Simulation summary

Q: What does PBEsol give for Ag3PSe4 (space group Pmn21) (+0.8% biaxial strain in the (100) plane)?
A: The hole effective mass m_h* harmonically averaged over directions is 0.761 m0, the ΔE vs. the undeformed cell is 0.721 meV/atom and the average in-plane normal stress (+ tensile, − compressive) is 0.649 GPa.

Task: estimate the mTASK result for C14H4S12 (space group P-1) (-2% biaxial strain in the (001) plane) (remark: doubtful).
Answer: hole effective mass m_h* harmonically averaged over directions 2.279 m0

Task: estimate the HSEsol+SOC result for Ba2Si3O8 (dibarium trisilicate) (space group P21, no. 4) (ε_biax = +1.5% in the (001) plane, all other strains zero) (remark: doubtful).
Answer: hole effective mass m_h* harmonically averaged over directions 5.229 m0

Q: What does AM05 give for hexagonal SrNiO3 (space group P63/mmc) (+1.6% biaxial strain in the (11-20) plane) (remark: doubtful)?
A: The hole effective mass m_h* harmonically averaged over directions is 3.295 m0.

Q: What does SCAN give for TiSn2SSe5 (space group P3m1)?
A: The hole effective mass m_h* harmonically averaged over directions is 0.917 m0.

Q: What does optPBE-vdW give for Mg3Be2Se2Te3 (space group Imm2) (remark: doubtful)?
A: The hole effective mass m_h* harmonically averaged over directions is 0.726 m0.

Q: What does MGGAC give for C2H6O2S (space group Cmcm, no. 63)?
A: The hole effective mass m_h* harmonically averaged over directions is 2.250 m0.

Task: estimate the PBEsol result for Zn2PN3 (space group Cmc21, no. 36) (under uniaxial strain of +2.4% in the [100] direction, other dimensions fixed).
Answer: hole effective mass m_h* harmonically averaged over directions 0.846 m0, ΔE vs. the undeformed cell 5.914 meV/atom and uniaxial stress (tension positive) 7.658 GPa

Task: estimate the rVV10 result for C4H5N3O2 (space group P1).
Answer: hole effective mass m_h* harmonically averaged over directions 1.537 m0

Q: What does mTASK give for Ac2CrAlO6 (space group P4/mmm, no. 123) (remark: not the ground state)?
A: The hole effective mass m_h* harmonically averaged over directions is 1.605 m0 and the maximum local spin moment is 2.991 Bohr magnetons.

Task: estimate the PBEsol result for Lu3NbO7 (space group Cmcm, no. 63).
Answer: hole effective mass m_h* harmonically averaged over directions 3.365 m0, G_VRH 89.58 GPa, E_Hill 225.7 GPa, Poisson's ratio from the Hill-averaged bulk and shear moduli 0.260 and polycrystalline longitudinal sound velocity 5.554 km s⁻¹

Q: What does optB88-vdW give for CO2 (space group P42/mnm) (remark: doubtful)?
A: The hole effective mass m_h* harmonically averaged over directions is 2.952 m0.